Calculated properties

[HSE06 on r2SCAN geometries] amorphous indium-gallium oxide (2:1 In:Ga), In atom (bonded to 4 O and 1 H; to 6 O without the defect; 1.95 Å from the defect) at an O vacancy holding two H (charge 0; as two H on metals; the missing O was bonded to 2 In and 1 Ga; nearest metals Ga at 1.9 Å, In at 2.0 Å, In at 2.1 Å, In at 3.4 Å and In at 3.8 Å) (remark: such values missed their lab check, which had only other elements; a learned potential made the glass; the structure isn't a minimum in HSE06; includes a lasting rearrangement of the glass): ¹¹⁵In C_Q = -290 MHz
[HSE06 on r2SCAN geometries] amorphous In-Zn oxide (In:Zn = 5:1), In atom (bonded to 5 O; 3.88 Å from the defect) at an O vacancy with one H 2.8 Å away (charge -1; as H on metal; the missing O was bonded to 2 In and 1 Zn; the metals nearest to the vacant site are In at 1.8 Å, Zn at 1.9 Å, In at 2.5 Å, Zn at 2.7 Å and In at 3.6 Å) (remark: such values missed their lab check, which had only other elements; a learned potential made the glass; it may ionize in a larger cell; metals trap two of the electrons, and in HSE06 such forms are almost never as stable as charge +1): ¹¹⁵In C_Q = 243 MHz
[DFT (r2SCAN)] amorphous indium-zinc oxide (2:1 In:Zn), In atom (bonded to 6 O at 2.11 to 2.43 Å), defect-free, melt-quenched sample 4 (remark: such values missed their lab check, which had only other elements; a learned potential made the glass): ¹¹⁵In C_Q = 213 MHz, asymmetry parameter of the nuclear quadrupole interaction = 0.56
[DFT (r2SCAN)] amorphous indium-gallium oxide (1:2 In:Ga), In atom (bonded to 6 O at 2.10 to 2.25 Å), defect-free, melt-quenched sample 8 (remark: such values missed their lab check, which had only other elements; a learned potential made the glass): ¹¹⁵In C_Q = 167 MHz, asymmetry parameter of the nuclear quadrupole interaction = 0.68
[DFT (r2SCAN)] amorphous indium-gallium oxide (3:1 In:Ga), In atom (bonded to 5 O; 3.11 Å from the defect) at interstitial H (charge -1; as H on metal; nearest metals Ga at 1.6 Å, In at 2.4 Å, In at 3.1 Å, In at 3.3 Å and Ga at 3.6 Å) (remark: such values missed their lab check, which had only other elements; a learned potential made the glass; usually not the lowest form at this charge; includes a lasting rearrangement of the glass; the sign means little, as η is near 1): ¹¹⁵In C_Q = -206 MHz, asymmetry parameter of the nuclear quadrupole interaction = 0.90